Computed values

AMSET without the carriers' screening of phonons (r2SCAN's bands fitted to HSE06's, with spin-orbit coupling) gives rhombohedral PbBi2Te4 [R-3m] (temperature: 600, bands: hse06, carriers: holes, doping: 19) a ratio of POP to total scattering rate for holes in the pristine crystal at T = 600 K of 74 %, an inverse hole lifetime due to polar phonons in the impurity-free crystal at 600 K of 84.7 per ps, a hole conductivity σp from AMSET (10¹⁹ holes/cm³, 600 K) of 182 S/cm and an AMSET-predicted Seebeck coefficient α at nh = 10¹⁹ cm⁻³ and T = 600 K of 258 uV/K.

AMSET without the carriers' screening of phonons (r2SCAN's bands fitted to HSE06's, with spin-orbit coupling) predicts that tetragonal digallium pentatelluride [I4/m] (temperature: 600, bands: hse06, carriers: holes, doping: 19) has a ratio of POP to total scattering rate for holes in the pristine crystal at T = 600 K of 87 %, an inverse hole lifetime due to polar phonons in the impurity-free crystal at 600 K of 124.9 per ps, a hole conductivity σp from AMSET (10¹⁹ holes/cm³, 600 K) of 34 S/cm and an AMSET-predicted Seebeck coefficient α at nh = 10¹⁹ cm⁻³ and T = 600 K of 482 uV/K.

AMSET without the carriers' screening of phonons (r2SCAN's bands fitted to HSE06's, with spin-orbit coupling) predicts that monoclinic Tl2CuCdScTe4 [C2/m] has a ratio of POP to total scattering rate for holes in the pristine crystal at T = 600 K of 98 %, a ratio of the maximum p-type power factor along the best axis to the worst-axis power factor at the same carrier concentration (AMSET, 600 K) of 28.0, a maximum p-type power factor along the best axis at 600 K from AMSET of 15.8 μW/(cm K²), a hole conductivity σp from AMSET (10¹⁹ holes/cm³, 600 K) of 11 S/cm and an AMSET-calculated mobility at 600 K for a hole concentration of 10¹⁹ cm⁻³ of 7 cm2/V·s.

AMSET without the carriers' screening of phonons (r2SCAN's bands fitted to HSE06's, with spin-orbit coupling) predicts that rock-salt InN [Fm-3m] has a ratio of POP to total scattering rate for holes in the pristine crystal at T = 600 K of 86 %, a ratio of the maximum p-type power factor along the best axis to the worst-axis power factor at the same carrier concentration (AMSET, 600 K) of 1.0, a maximum p-type power factor along the best axis at 600 K from AMSET of 87.7 μW/(cm K²), a hole conductivity σp from AMSET (10¹⁹ holes/cm³, 600 K) of 27 S/cm and an AMSET-calculated mobility at 600 K for a hole concentration of 10¹⁹ cm⁻³ of 17 cm2/V·s.

AMSET without the carriers' screening of phonons (r2SCAN's bands fitted to HSE06's, with spin-orbit coupling) predicts that delafossite copper indium oxide [R-3m] has a ratio of POP to total scattering rate for holes in the pristine crystal at T = 600 K of 95 %, a ratio of the maximum p-type power factor along the best axis to the worst-axis power factor at the same carrier concentration (AMSET, 600 K) of 10.1, a maximum p-type power factor along the best axis at 600 K from AMSET of 15.4 μW/(cm K²), a hole conductivity σp from AMSET (10¹⁹ holes/cm³, 600 K) of 3 S/cm and an AMSET-calculated mobility at 600 K for a hole concentration of 10¹⁹ cm⁻³ of 2 cm2/V·s.

AMSET without the carriers' screening of phonons (r2SCAN's bands fitted to HSE06's, with spin-orbit coupling) predicts that monoclinic hexaindium heptasulfide [P21/m] has a ratio of POP to total scattering rate for holes in the pristine crystal at T = 600 K of 96 %, a ratio of the maximum p-type power factor along the best axis to the worst-axis power factor at the same carrier concentration (AMSET, 600 K) of 3.8, a maximum p-type power factor along the best axis at 600 K from AMSET of 2.4 μW/(cm K²), a hole conductivity σp from AMSET (10¹⁹ holes/cm³, 600 K) of 16 S/cm and an AMSET-calculated mobility at 600 K for a hole concentration of 10¹⁹ cm⁻³ of 10 cm2/V·s.

AMSET without the carriers' screening of phonons (r2SCAN's bands fitted to HSE06's, with spin-orbit coupling) predicts that monoclinic copper antimony ditelluride [C2/m] has a ratio of POP to total scattering rate for holes in the pristine crystal at T = 600 K of 84 %, a ratio of the maximum p-type power factor along the best axis to the worst-axis power factor at the same carrier concentration (AMSET, 600 K) of 4.5, a maximum p-type power factor along the best axis at 600 K from AMSET of 36.4 μW/(cm K²), a hole conductivity σp from AMSET (10¹⁹ holes/cm³, 600 K) of 66 S/cm and an AMSET-calculated mobility at 600 K for a hole concentration of 10¹⁹ cm⁻³ of 41 cm2/V·s.

AMSET without the carriers' screening of phonons (r2SCAN's bands fitted to HSE06's, with spin-orbit coupling) predicts that monoclinic AgCuSiTe3 [Cc] (temperature: 600, bands: hse06, carriers: holes, doping: 19) has a ratio of POP to total scattering rate for holes in the pristine crystal at T = 600 K of 81 %, an inverse hole lifetime due to polar phonons in the impurity-free crystal at 600 K of 24.6 per ps, a hole conductivity σp from AMSET (10¹⁹ holes/cm³, 600 K) of 132 S/cm and an AMSET-predicted Seebeck coefficient α at nh = 10¹⁹ cm⁻³ and T = 600 K of 326 uV/K.

AMSET without the carriers' screening of phonons (r2SCAN's bands fitted to HSE06's, with spin-orbit coupling) predicts that triclinic TaRe5Te8 [P1] (temperature: 600, bands: hse06, carriers: holes, doping: 19) has a ratio of POP to total scattering rate for holes in the pristine crystal at T = 600 K of 65 %, an inverse hole lifetime due to polar phonons in the impurity-free crystal at 600 K of 9.6 per ps and an AMSET-predicted Seebeck coefficient α at nh = 10¹⁹ cm⁻³ and T = 600 K of 373 uV/K.

AMSET without the carriers' screening of phonons (r2SCAN's bands fitted to HSE06's, with spin-orbit coupling) predicts that tetragonal Cu2MgO4 [I41/amd] has a ratio of POP to total scattering rate for holes in the pristine crystal at T = 600 K of 94 %, a ratio of the maximum p-type power factor along the best axis to the worst-axis power factor at the same carrier concentration (AMSET, 600 K) of 4.1, a maximum p-type power factor along the best axis at 600 K from AMSET of 13.9 μW/(cm K²), a hole conductivity σp from AMSET (10¹⁹ holes/cm³, 600 K) of 2 S/cm and an AMSET-calculated mobility at 600 K for a hole concentration of 10¹⁹ cm⁻³ of 1 cm2/V·s.

AMSET without the carriers' screening of phonons (r2SCAN's bands fitted to HSE06's, with spin-orbit coupling) predicts that tetragonal AgZn2BO4 [I-42m] has a ratio of POP to total scattering rate for holes in the pristine crystal at T = 600 K of 92 %, a ratio of the maximum p-type power factor along the best axis to the worst-axis power factor at the same carrier concentration (AMSET, 600 K) of 7.4, a maximum p-type power factor along the best axis at 600 K from AMSET of 9.2 μW/(cm K²), a hole conductivity σp from AMSET (10¹⁹ holes/cm³, 600 K) of 3 S/cm and an AMSET-calculated mobility at 600 K for a hole concentration of 10¹⁹ cm⁻³ of 2 cm2/V·s.

AMSET (r2SCAN's bands fitted to HSE06's, with spin-orbit coupling) predicts that rhombohedral tetraarsenic trisulfide [R3m] (temperature: 600, bands: hse06, carriers: holes, doping: 21) has a ratio of POP to total scattering rate for holes in the pristine crystal at T = 600 K of 62 %, an inverse hole lifetime due to polar phonons in the impurity-free crystal at 600 K of 92.1 per ps and a Seebeck coefficient α from AMSET at a p-type doping level of 10²¹ cm⁻³ and 600 K of 124 uV/K.

AMSET without the carriers' screening of phonons (r2SCAN's bands fitted to HSE06's, with spin-orbit coupling) predicts that orthorhombic ZnInON [Pca21] has a ratio of POP to total scattering rate for holes in the pristine crystal at T = 600 K of 86 %, a ratio of the maximum p-type power factor along the best axis to the worst-axis power factor at the same carrier concentration (AMSET, 600 K) of 6.3, a maximum p-type power factor along the best axis at 600 K from AMSET of 12.8 μW/(cm K²), a hole conductivity σp from AMSET (10¹⁹ holes/cm³, 600 K) of 4 S/cm and an AMSET-calculated mobility at 600 K for a hole concentration of 10¹⁹ cm⁻³ of 3 cm2/V·s.

AMSET without the carriers' screening of phonons (r2SCAN's bands fitted to HSE06's, with spin-orbit coupling) gives rhombohedral PbSb2Te4 [R-3m] (temperature: 600, bands: hse06, carriers: holes, doping: 19) a ratio of POP to total scattering rate for holes in the pristine crystal at T = 600 K of 86 %, an inverse hole lifetime due to polar phonons in the impurity-free crystal at 600 K of 75.1 per ps and an AMSET-predicted Seebeck coefficient α at nh = 10¹⁹ cm⁻³ and T = 600 K of 250 uV/K.

AMSET without the carriers' screening of phonons (r2SCAN's bands fitted to HSE06's, with spin-orbit coupling) gives Cd5OS4 [I-4m2] a ratio of POP to total scattering rate for holes in the pristine crystal at T = 600 K of 91 %, a ratio of the maximum p-type power factor along the best axis to the worst-axis power factor at the same carrier concentration (AMSET, 600 K) of 4.6, a maximum p-type power factor along the best axis at 600 K from AMSET of 10.3 μW/(cm K²), a hole conductivity σp from AMSET (10¹⁹ holes/cm³, 600 K) of 5 S/cm and an AMSET-calculated mobility at 600 K for a hole concentration of 10¹⁹ cm⁻³ of 3 cm2/V·s.

AMSET without the carriers' screening of phonons (r2SCAN's bands fitted to HSE06's, with spin-orbit coupling) gives Th3P4-type trihafnium tetranitride a ratio of POP to total scattering rate for holes in the pristine crystal at T = 600 K of 97 %, a ratio of the maximum p-type power factor along the best axis to the worst-axis power factor at the same carrier concentration (AMSET, 600 K) of 1.0, a maximum p-type power factor along the best axis at 600 K from AMSET of 12.7 μW/(cm K²), a hole conductivity σp from AMSET (10¹⁹ holes/cm³, 600 K) of 49 S/cm and an AMSET-calculated mobility at 600 K for a hole concentration of 10¹⁹ cm⁻³ of 31 cm2/V·s.

AMSET without the carriers' screening of phonons (r2SCAN's bands fitted to HSE06's, with spin-orbit coupling) gives monoclinic La3CuO6 [P2/m] a ratio of POP to total scattering rate for holes in the pristine crystal at T = 600 K of 98 %, a ratio of the maximum p-type power factor along the best axis to the worst-axis power factor at the same carrier concentration (AMSET, 600 K) of 4.6, a maximum p-type power factor along the best axis at 600 K from AMSET of 4.6 μW/(cm K²), a hole conductivity σp from AMSET (10¹⁹ holes/cm³, 600 K) of 1 S/cm and an AMSET-calculated mobility at 600 K for a hole concentration of 10¹⁹ cm⁻³ of 1 cm2/V·s.